gaseous TeBr⁺, triplet, cation of: tellurium monobromide by ωB97X-D3(BJ) → R_Te–Br 2.349 Å